Relaxed structures from a DFT study of atomic I adsorbed on Ru(0001) precovered with 5.9 C2H5 per nm²

They can include metastable forms and reference structures, such as a clean host or a free molecule. Learned potentials proposed many of the starting structures, and made any amorphous part.

A slab (C12H30IRu64), relaxed in rev-vdW-DF2 with the first 32 atoms held:
107
Lattice="10.8425 0 0 -5.4212 9.3898 0 0 0 25" pbc="T T F"
Ru 0 1.565 6
Ru 2.711 1.565 6
Ru 5.421 1.565 6
Ru 8.132 1.565 6
Ru -1.355 3.912 6
Ru 1.355 3.912 6
Ru 4.066 3.912 6
Ru 6.777 3.912 6
Ru -2.711 6.26 6
Ru 0 6.26 6
Ru 2.711 6.26 6
Ru 5.421 6.26 6
Ru -4.066 8.607 6
Ru -1.355 8.607 6
Ru 1.355 8.607 6
Ru 4.066 8.607 6
Ru 1.355 0.783 8.138
Ru 4.066 0.783 8.138
Ru 6.777 0.783 8.138
Ru 9.487 0.783 8.138
Ru 0 3.13 8.138
Ru 2.711 3.13 8.138
Ru 5.421 3.13 8.138
Ru 8.132 3.13 8.138
Ru -1.355 5.477 8.138
Ru 1.355 5.477 8.138
Ru 4.066 5.477 8.138
Ru 6.777 5.477 8.138
Ru -2.711 7.825 8.138
Ru 0 7.825 8.138
Ru 2.711 7.825 8.138
Ru 5.421 7.825 8.138
Ru 4.066 3.901 10.243
Ru 5.422 6.271 10.242
Ru -4.085 8.59 10.243
Ru -0.016 1.551 10.286
Ru 2.739 1.573 10.275
Ru 5.414 1.576 10.256
Ru 8.141 1.554 10.296
Ru -1.344 3.921 10.271
Ru 1.377 3.898 10.276
Ru 6.775 3.906 10.274
Ru -2.696 6.239 10.261
Ru -0.006 6.264 10.254
Ru 2.716 6.255 10.264
Ru -1.345 8.614 10.259
Ru 1.355 8.623 10.289
Ru 4.073 8.619 10.267
Ru 1.358 0.741 12.284
Ru 0.024 3.127 12.298
Ru 8.168 3.153 12.326
Ru 1.354 5.48 12.301
Ru 4.075 5.469 12.306
Ru 6.753 5.487 12.307
Ru -2.699 7.809 12.291
Ru -0.001 7.819 12.328
Ru 2.71 7.833 12.318
Ru 3.987 0.703 12.387
Ru 6.732 0.815 12.358
Ru 9.508 0.782 12.409
Ru 2.693 3.133 12.4
Ru 5.425 3.071 12.353
Ru -1.37 5.428 12.356
Ru 5.4 7.745 12.359
C 5.371 6.379 14.051
H -2.729 8.077 14.123
C -2.528 9.237 14.105
H 1.84 0.251 14.24
H 4.484 5.626 14.157
H 6.268 5.649 14.162
H 6.458 1.276 14.318
C 5.78 2.206 14.287
H 8.487 3.674 14.298
C -1.65 4.569 14.305
C 9.931 0.991 14.538
H 4.786 1.793 14.504
C 2.005 3.151 14.469
H 1.014 3.648 14.461
H -0.695 4.106 14.608
I 1.33 7.058 14.567
H -0.111 0.254 14.704
H -0.443 1.977 14.695
H 1.794 2.11 14.75
H -3.058 5.953 15.292
H 3.081 4.832 15.401
C 5.334 7.085 15.416
C 3.54 0.013 15.492
C 6.182 3.076 15.481
H 7.234 3.371 15.481
H 5.59 4 15.505
C -2.077 5.491 15.451
H 4.41 7.667 15.516
H 6.183 7.776 15.529
H -0.831 9.078 15.488
H 2.861 9.264 15.469
C 8.861 0.798 15.605
H 8.149 1.628 15.625
C 2.802 3.788 15.604
H -1.348 6.307 15.566
H 3.502 1.061 15.818
H 3.722 3.231 15.813
H 5.376 6.361 16.25
H -2.42 8.807 16.251
H 5.995 2.541 16.432
H -2.114 4.944 16.413
H 2.205 3.789 16.536
H 9.328 0.751 16.608

A slab (C12H30IRu64), relaxed in rev-vdW-DF2 with the first 32 atoms held:
107
Lattice="10.8425 0 0 -5.4212 9.3898 0 0 0 25" pbc="T T F"
Ru 0 1.565 6
Ru 2.711 1.565 6
Ru 5.421 1.565 6
Ru 8.132 1.565 6
Ru -1.355 3.912 6
Ru 1.355 3.912 6
Ru 4.066 3.912 6
Ru 6.777 3.912 6
Ru -2.711 6.26 6
Ru 0 6.26 6
Ru 2.711 6.26 6
Ru 5.421 6.26 6
Ru -4.066 8.607 6
Ru -1.355 8.607 6
Ru 1.355 8.607 6
Ru 4.066 8.607 6
Ru 1.355 0.783 8.138
Ru 4.066 0.783 8.138
Ru 6.777 0.783 8.138
Ru 9.487 0.783 8.138
Ru 0 3.13 8.138
Ru 2.711 3.13 8.138
Ru 5.421 3.13 8.138
Ru 8.132 3.13 8.138
Ru -1.355 5.477 8.138
Ru 1.355 5.477 8.138
Ru 4.066 5.477 8.138
Ru 6.777 5.477 8.138
Ru -2.711 7.825 8.138
Ru 0 7.825 8.138
Ru 2.711 7.825 8.138
Ru 5.421 7.825 8.138
Ru -1.344 3.924 10.249
Ru 5.424 6.274 10.244
Ru -4.085 8.596 10.25
Ru 8.148 1.546 10.281
Ru -0.003 1.559 10.289
Ru 2.734 1.574 10.274
Ru 5.415 1.573 10.254
Ru 1.373 3.897 10.287
Ru 4.064 3.898 10.256
Ru 6.768 3.904 10.271
Ru -2.697 6.244 10.256
Ru -0.005 6.264 10.26
Ru 2.718 6.251 10.267
Ru -1.343 8.612 10.256
Ru 1.357 8.616 10.276
Ru 4.084 8.622 10.27
Ru 1.358 0.749 12.313
Ru 6.733 0.812 12.338
Ru -0.014 3.143 12.314
Ru 8.155 3.146 12.299
Ru -1.366 5.425 12.346
Ru 1.357 5.479 12.311
Ru 4.089 5.47 12.309
Ru 6.765 5.483 12.308
Ru -2.693 7.811 12.294
Ru 0.002 7.817 12.326
Ru 2.716 7.825 12.303
Ru 3.982 0.713 12.372
Ru 9.505 0.759 12.41
Ru 5.439 3.058 12.362
Ru 2.706 3.157 12.416
Ru 5.412 7.749 12.376
C -1.488 4.222 14.113
H 6.359 5.602 14.126
C 5.457 6.357 14.054
H -2.762 8.134 14.115
C -2.552 9.295 14.075
H 1.802 0.321 14.201
H 8.497 3.455 14.169
H 4.562 5.624 14.165
H 6.315 1.042 14.28
C 5.88 2.108 14.275
H -0.583 3.56 14.277
H 4.826 1.901 14.506
C 9.33 0.643 14.585
C 2.267 3.337 14.557
I 1.357 7.132 14.583
H 1.29 3.836 14.651
H 8.387 1.168 14.778
H 2.086 2.287 14.823
H 3.687 8.972 14.754
C -1.659 5.014 15.418
H -2.574 5.623 15.39
C 3.499 0.081 15.469
H -0.17 2.145 15.498
C 6.507 2.812 15.487
H 4.23 3.647 15.507
H 6.37 3.902 15.457
H 3.177 5.07 15.529
C 5.521 6.986 15.455
H -0.9 9.067 15.486
H 0.444 0.492 15.565
C -0.474 1.095 15.605
H 7.583 2.621 15.586
C 3.19 3.972 15.592
H -0.812 5.696 15.572
H 6.402 7.635 15.551
H 4.628 7.594 15.652
H 3.537 1.138 15.764
H 5.58 6.212 16.241
H -2.511 8.94 16.239
H -1.716 4.344 16.295
H 6.042 2.445 16.42
H 9.962 0.982 16.629
H 2.846 3.716 16.614

A slab (C12H30IRu64), relaxed in rev-vdW-DF2 with the first 32 atoms held:
107
Lattice="10.8425 0 0 -5.4212 9.3898 0 0 0 25" pbc="T T F"
Ru 0 1.565 6
Ru 2.711 1.565 6
Ru 5.421 1.565 6
Ru 8.132 1.565 6
Ru -1.355 3.912 6
Ru 1.355 3.912 6
Ru 4.066 3.912 6
Ru 6.777 3.912 6
Ru -2.711 6.26 6
Ru 0 6.26 6
Ru 2.711 6.26 6
Ru 5.421 6.26 6
Ru -4.066 8.607 6
Ru -1.355 8.607 6
Ru 1.355 8.607 6
Ru 4.066 8.607 6
Ru 1.355 0.783 8.138
Ru 4.066 0.783 8.138
Ru 6.777 0.783 8.138
Ru 9.487 0.783 8.138
Ru 0 3.13 8.138
Ru 2.711 3.13 8.138
Ru 5.421 3.13 8.138
Ru 8.132 3.13 8.138
Ru -1.355 5.477 8.138
Ru 1.355 5.477 8.138
Ru 4.066 5.477 8.138
Ru 6.777 5.477 8.138
Ru -2.711 7.825 8.138
Ru 0 7.825 8.138
Ru 2.711 7.825 8.138
Ru 5.421 7.825 8.138
Ru 2.736 1.549 10.247
Ru -0.013 1.575 10.245
Ru 2.714 6.249 10.241
Ru 5.412 1.556 10.298
Ru 8.159 1.568 10.275
Ru -1.36 3.898 10.252
Ru 1.351 3.918 10.263
Ru 4.068 3.916 10.267
Ru 6.793 3.887 10.27
Ru 0.004 6.248 10.263
Ru -2.7 6.257 10.287
Ru 5.41 6.256 10.263
Ru -4.039 8.592 10.278
Ru -1.358 8.618 10.265
Ru 1.36 8.604 10.253
Ru 4.084 8.604 10.28
Ru 1.335 0.795 12.291
Ru 6.789 0.789 12.304
Ru 2.687 3.114 12.308
Ru 5.398 3.134 12.328
Ru 4.117 5.439 12.339
Ru 6.759 5.449 12.297
Ru -1.319 5.463 12.332
Ru 1.382 5.479 12.325
Ru -0.011 7.81 12.299
Ru 2.749 7.821 12.303
Ru 5.47 7.822 12.335
Ru 9.445 0.705 12.38
Ru 4.083 0.76 12.413
Ru 0.057 3.091 12.354
Ru 8.139 3.131 12.393
Ru -2.759 7.812 12.388
C 1.227 2.505 14.083
H 2.367 2.763 14.123
C 5.147 4.789 14.089
H 1.268 1.362 14.188
H 5.281 3.655 14.233
H 6.211 5.162 14.244
H 5.914 7.687 14.239
H 2.703 8.184 14.177
C 3.054 9.294 14.157
H 7.51 0.449 14.349
C -3.79 7.875 14.309
C 8.323 3.251 14.55
C 4.467 0.506 14.556
H 9.145 2.525 14.594
I 0.144 6.331 14.576
H -3.742 8.925 14.638
H 5.565 0.467 14.655
H -2.072 4.231 14.775
H -1.293 8.873 14.761
H 3.328 4.87 15.299
C 4.357 5.255 15.325
H -3.17 5.964 15.258
H 6.635 2.071 15.362
H 4.291 6.353 15.35
H 4.753 8.752 15.432
H 4.054 2.49 15.457
C 0.798 2.984 15.487
C -3.33 7.023 15.498
C 3.855 9.383 15.468
C 3.912 1.416 15.647
C 7.3 2.905 15.627
H -0.282 3.149 15.572
H 9.603 1.02 15.673
H 1.293 3.936 15.723
H 2.838 1.244 15.801
H 6.66 3.76 15.886
H -2.371 7.412 15.875
H 1.094 2.261 16.264
H 4.832 4.918 16.265
H -4.051 7.081 16.335
H 3.241 9.053 16.325
H 4.407 1.194 16.612
H 7.819 2.618 16.562

A slab (C12H30IRu64), relaxed in rev-vdW-DF2 with the first 32 atoms held:
107
Lattice="10.8425 0 0 -5.4212 9.3898 0 0 0 25" pbc="T T F"
Ru 0 1.565 6
Ru 2.711 1.565 6
Ru 5.421 1.565 6
Ru 8.132 1.565 6
Ru -1.355 3.912 6
Ru 1.355 3.912 6
Ru 4.066 3.912 6
Ru 6.777 3.912 6
Ru -2.711 6.26 6
Ru 0 6.26 6
Ru 2.711 6.26 6
Ru 5.421 6.26 6
Ru -4.066 8.607 6
Ru -1.355 8.607 6
Ru 1.355 8.607 6
Ru 4.066 8.607 6
Ru 1.355 0.783 8.138
Ru 4.066 0.783 8.138
Ru 6.777 0.783 8.138
Ru 9.487 0.783 8.138
Ru 0 3.13 8.138
Ru 2.711 3.13 8.138
Ru 5.421 3.13 8.138
Ru 8.132 3.13 8.138
Ru -1.355 5.477 8.138
Ru 1.355 5.477 8.138
Ru 4.066 5.477 8.138
Ru 6.777 5.477 8.138
Ru -2.711 7.825 8.138
Ru 0 7.825 8.138
Ru 2.711 7.825 8.138
Ru 5.421 7.825 8.138
Ru -1.348 3.933 10.246
Ru 2.702 6.245 10.24
Ru -2.705 6.255 10.245
Ru 5.429 1.549 10.296
Ru 8.126 1.548 10.255
Ru 0.001 1.556 10.267
Ru 2.723 1.572 10.288
Ru 1.377 3.91 10.253
Ru 4.053 3.909 10.277
Ru 6.793 3.927 10.273
Ru 5.44 6.244 10.28
Ru 0.005 6.253 10.263
Ru -4.057 8.597 10.259
Ru -1.35 8.607 10.27
Ru 1.358 8.621 10.271
Ru 4.063 8.621 10.26
Ru 1.321 0.79 12.314
Ru 4.063 0.754 12.343
Ru 8.192 3.122 12.289
Ru 0.029 3.17 12.297
Ru 5.446 3.153 12.303
Ru 4.036 5.489 12.301
Ru -2.713 7.782 12.31
Ru -0.009 7.822 12.339
Ru 2.7 7.821 12.298
Ru 5.437 7.816 12.303
Ru 9.552 0.736 12.356
Ru 6.813 0.801 12.413
Ru 2.736 3.093 12.417
Ru -1.345 5.408 12.365
Ru 6.752 5.423 12.396
Ru 1.41 5.511 12.364
C 2.526 6.28 14.043
C -1.228 4.07 14.078
H 3.598 5.856 14.142
H 2.733 7.433 14.125
C -0.139 0.46 14.18
H 0.924 0.906 14.2
H 8.85 3.221 14.16
H -0.235 3.475 14.186
H 5.539 3.659 14.246
C 6.261 4.539 14.317
H 5.762 7.632 14.267
C 6.81 1.193 14.575
C 3.124 2.918 14.577
H 7.193 4.046 14.61
I -1.483 8.453 14.595
H 4.028 2.298 14.683
H -0.649 1.204 14.821
H 5.763 1.436 14.809
H 7.376 2.118 14.751
H 3.44 3.943 14.809
C 5.384 8.504 14.886
H 4.43 8.182 15.32
C -1.352 4.793 15.427
H 4.842 5.829 15.445
C 1.928 6.015 15.431
H 1.127 2.862 15.541
H -2.297 5.347 15.479
H 1.354 8.591 15.474
H 2.957 9.354 15.458
C 7.305 0.155 15.57
H 1.679 4.957 15.563
C 5.805 5.318 15.554
H -0.546 5.518 15.557
H 1.011 6.605 15.553
H 2.056 1.356 15.681
C 2.142 2.453 15.651
H -4.7 8.528 15.691
H 6.55 6.086 15.816
H 2.622 6.308 16.241
H -1.319 4.082 16.273
H 5.717 4.636 16.42
H 7.143 0.512 16.606
H 2.509 2.761 16.648

A slab (C12H30IRu64), relaxed in rev-vdW-DF2 with the first 32 atoms held:
107
Lattice="10.8425 0 0 -5.4212 9.3898 0 0 0 25" pbc="T T F"
Ru 0 1.565 6
Ru 2.711 1.565 6
Ru 5.421 1.565 6
Ru 8.132 1.565 6
Ru -1.355 3.912 6
Ru 1.355 3.912 6
Ru 4.066 3.912 6
Ru 6.777 3.912 6
Ru -2.711 6.26 6
Ru 0 6.26 6
Ru 2.711 6.26 6
Ru 5.421 6.26 6
Ru -4.066 8.607 6
Ru -1.355 8.607 6
Ru 1.355 8.607 6
Ru 4.066 8.607 6
Ru 1.355 0.783 8.138
Ru 4.066 0.783 8.138
Ru 6.777 0.783 8.138
Ru 9.487 0.783 8.138
Ru 0 3.13 8.138
Ru 2.711 3.13 8.138
Ru 5.421 3.13 8.138
Ru 8.132 3.13 8.138
Ru -1.355 5.477 8.138
Ru 1.355 5.477 8.138
Ru 4.066 5.477 8.138
Ru 6.777 5.477 8.138
Ru -2.711 7.825 8.138
Ru 0 7.825 8.138
Ru 2.711 7.825 8.138
Ru 5.421 7.825 8.138
Ru 2.727 1.551 10.232
Ru 5.411 1.56 10.246
Ru -1.356 8.602 10.244
Ru -0.012 1.579 10.276
Ru 8.144 1.564 10.27
Ru -1.364 3.897 10.258
Ru 1.347 3.917 10.266
Ru 4.077 3.925 10.279
Ru 6.787 3.89 10.282
Ru 0.005 6.25 10.263
Ru -2.703 6.257 10.285
Ru 2.721 6.261 10.251
Ru 5.407 6.258 10.278
Ru -4.034 8.592 10.276
Ru 1.378 8.596 10.271
Ru 4.072 8.587 10.284
Ru 1.373 0.815 12.277
Ru 4.105 0.784 12.326
Ru 6.747 0.787 12.303
Ru 9.49 0.777 12.332
Ru 2.701 3.137 12.293
Ru 5.411 3.097 12.316
Ru -1.326 5.469 12.322
Ru 1.377 5.499 12.328
Ru 6.768 5.461 12.305
Ru -0.007 7.813 12.311
Ru 5.473 7.841 12.324
Ru 0.072 3.095 12.37
Ru 8.137 3.14 12.389
Ru 4.102 5.478 12.377
Ru -2.738 7.82 12.39
Ru 2.746 7.868 12.39
H 1.497 1.318 14.142
C 5.178 1.349 14.079
C 1.263 2.445 14.082
H 2.333 2.905 14.141
H 6.27 0.992 14.188
H 5.297 2.479 14.228
H 6.018 7.882 14.246
H 9.203 0.966 14.349
C -3.685 7.935 14.339
C 4.735 5.418 14.435
C 8.29 3.533 14.531
H 5.79 5.053 14.489
C 2.833 8.337 14.515
H -2.516 4.631 14.603
I 0.057 6.282 14.564
H -3.524 8.983 14.638
H -1.516 3.216 14.707
H 4.786 6.474 14.733
H 1.808 8.601 14.809
C 9.212 0.027 14.989
H 3.061 7.376 14.999
H 4.83 9.079 15.075
H 3.885 3.588 15.319
C 4.512 0.851 15.371
H 3.473 1.204 15.441
H -3.452 6.003 15.399
H -0.929 9.142 15.385
C 0.756 2.708 15.511
C 3.902 4.676 15.479
H 2.859 5.026 15.471
C -3.354 7.081 15.563
H 7.324 1.917 15.676
H -0.144 2.115 15.719
C 7.415 3.011 15.665
H 6.399 3.43 15.654
H 0.51 3.767 15.664
H -2.322 7.274 15.89
H 8.92 0.44 15.974
H 5.051 1.204 16.269
H 1.519 2.43 16.259
H -4.018 7.346 16.407
H 4.305 4.851 16.495
H 7.863 3.302 16.635
